Simulation summary

Hf6PtAl2 [P-62m] (at 2 GPa) was studied in DFT (r2SCAN), where its D(E) averaged from about 0.2 eV below to about 0.2 eV above EF equals 0.725 states/eV per atom. Within DFT (r2SCAN), ordered Rb0.5Na0.5InSi [P4mm, No. 99] (with the lattice vectors of KNaIn2Si2) is found to have a D(E) averaged from about 0.2 eV below to about 0.2 eV above EF of 0.179 states/eV per atom. PbHf3C [Cmcm, No. 63] was studied in hybrid DFT (HSE06), where its D(E) averaged from about 0.2 eV below to about 0.2 eV above EF equals 0.341 states/eV per atom. Within MS0, AlCu2La [P6_3/mmc, No. 194] is found to have a D(E) averaged from about 0.2 eV below to about 0.2 eV above EF of 0.846 states/eV per atom. Within DFT (r2SCAN), ZnRh2Ta [I4/mmm, No. 139] is found to have a D(E) averaged from about 0.2 eV below to about 0.2 eV above EF of 0.292 states/eV per atom and a ⟨vF⟩ of 6.725 10⁵ m/s. Zn4PdSr [P-6m2, No. 187] was studied in MS-PBEl, where its D(E) averaged from about 0.2 eV below to about 0.2 eV above EF equals 0.514 states/eV per atom. Within DFT (PBEsol), VGe [P2_13, No. 198] (with the lattice vectors of RuGe) is found to have a D(E) averaged from about 0.2 eV below to about 0.2 eV above EF of 0.537 states/eV per atom. Within DFT (LDA), Pd5CdSe [P4/mmm] is found to have a D(E) averaged from about 0.2 eV below to about 0.2 eV above EF of 0.300 states/eV per atom. Within r²SCAN-L, Pt2W [I4/mmm, No. 139] (with the lattice vectors of TaPt2) is found to have a D(E) averaged from about 0.2 eV below to about 0.2 eV above EF of 0.674 states/eV per atom and a ⟨vF⟩ of 2.139 10⁵ m/s. Within DFT (r2SCAN), Au3PdTi2 [P4mm, No. 99] (with the lattice vectors of Zr2PdAu3) is found to have a D(E) averaged from about 0.2 eV below to about 0.2 eV above EF of 0.606 states/eV per atom. Within MS0, AgNaS [P-6m2, No. 187] is found to have a D(E) averaged from about 0.2 eV below to about 0.2 eV above EF of 0.024 states/eV per atom. Within hybrid DFT (HSE06), ZnNiPdCa2 [Imm2, No. 44] (ε_biax = +3% in the (001) plane) is found to have a D(E) averaged from about 0.2 eV below to about 0.2 eV above EF of 0.364 states/eV per atom, a strain energy per atom of 10.30 meV/atom and a mean in-plane stress (negative in compression) of 2.575 GPa. Ti3Cu2 [I4/mmm] (at 2 GPa) was studied in DFT (PBEsol), where its D(E) averaged from about 0.2 eV below to about 0.2 eV above EF equals 1.043 states/eV per atom. Ru2Si3 [P63/mmc] was studied in hybrid DFT (HSE06), where its D(E) averaged from about 0.2 eV below to about 0.2 eV above EF equals 0.396 states/eV per atom. WRu2Ni [P4/mmm] was studied in r²SCAN-L, where its D(E) averaged from about 0.2 eV below to about 0.2 eV above EF equals 0.611 states/eV per atom and its ⟨vF⟩ equals 4.473 10⁵ m/s. GaBAsSb [Pmm2, No. 25] (under an applied pressure of 6 GPa) was studied in DFT (LDA), where its D(E) averaged from about 0.2 eV below to about 0.2 eV above EF equals 0.050 states/eV per atom.